Simulation summary

With r2SCAN+rVV10, we obtain for NaNbS<sub>3</sub> [R3c] a magnetic moment per atom of 0.00 μ_B/atom. Calculations on potassium tetrachloroiodate(III) (KICl<sub>4</sub>) [I4/mcm] with r2SCAN+rVV10 yield a magnetic moment per atom of 0.00 μ_B/atom. With r2SCAN+rVV10, we obtain for Nb<sub>2</sub>WO<sub>7</sub>F [Cmmm] a magnetic moment per atom of 0.00 μ_B/atom. Calculations on TaO<sub>2</sub>I [Cmcm] with optB86b-vdW yield a magnetic moment per atom of 0.00 μ_B/atom. Calculations on CuTlGa<sub>3</sub> [P4/nmm] with r2SCAN yield a magnetic moment per atom of 0.00 μ_B/atom. With r2SCAN, we obtain for CaIrGeH [P4/nmm] a magnetic moment per atom of 0.00 μ_B/atom. With r2SCAN+rVV10, we obtain for ordered Hg<sub>0.5</sub>Cd<sub>0.5</sub>S [Pmn2<sub>1</sub>] a magnetic moment per atom of 0.00 μ_B/atom. Calculations on carobbiite (potassium fluoride) with r2SCAN+rVV10 yield a magnetic moment per atom of 0.00 μ_B/atom. With r2SCAN, we obtain for ScCuSi [Cmcm] a magnetic moment per atom of 0.00 μ_B/atom. With r2SCAN, we obtain for NeIr<sub>4</sub>P<sub>12</sub> [Im-3] a magnetic moment per atom of 0.00 μ_B/atom. With r2SCAN+U, we obtain for elpasolite K<sub>2</sub>NaVF<sub>6</sub> (remark: the magnetic order is undecided) a magnetic moment per atom of 0.20 μ_B/atom. Calculations on TlBi<sub>2</sub>Te<sub>2</sub> [R-3m] with r2SCAN+rVV10 yield a magnetic moment per atom of 0.00 μ_B/atom.